PBE0 predicts that hexagonal BaAgP (space group P6_3/mmc) has a calculated lowest direct band-gap energy E_dir of 1.724 eV. DFT-PBEsol gives rhombohedral ordered Mg0.2Hg0.2Zn0.6S (space group R3m) (using the CdHgZn3S5 cell parameters) a calculated lowest direct band-gap energy E_dir of 0.891 eV. HSE06@PBE predicts that MgCN2 (space group R-3m) (at 16 GPa) has a calculated lowest direct band-gap energy E_dir of 6.197 eV. r²SCAN0 predicts that tetragonal CsMgAgTe2 (space group I-4m2) has a calculated lowest direct band-gap energy E_dir of 3.472 eV. PBEsol+D3 predicts that tetragonal K2SrSiO4 (space group I-42m) has a calculated lowest direct band-gap energy E_dir of 3.764 eV. DFT-HSE06 predicts that wurtzite BeS (space group P63mc) (+0.75% biaxial strain in the (11-20) plane) has a calculated lowest direct band-gap energy E_dir of 6.226 eV. evGW@r²SCAN predicts that K2TlInBr4 (space group P2/m) has a calculated lowest direct band-gap energy E_dir of 5.071 eV. DFT-HSE06 gives cubic YRhTe (space group F-43m) (biaxially strained by -1.6% in the (111) plane) a calculated lowest direct band-gap energy E_dir of 0.894 eV. mTASK gives trigonal ordered Mg0.5Cd0.5S0.25Se0.75 (space group P3m1) a calculated lowest direct band-gap energy E_dir of 3.108 eV. DFT-HSE06 predicts that rhombohedral LuSc3GaN5 (space group R3m) has a calculated lowest direct band-gap energy E_dir of 2.314 eV. DFT-HSE06 gives tetragonal ordered Mg0.5Hg0.5C2N2S2 (space group I-4) (using the CdHgC4N4S4 cell parameters) a calculated lowest direct band-gap energy E_dir of 3.724 eV. As measured, CuInS2 (I-42d) has a band gap of 1.53 eV (bulk). r²SCAN0 gives chalcopyrite CuInS2 a calculated lowest direct band-gap energy E_dir of 2.084 eV.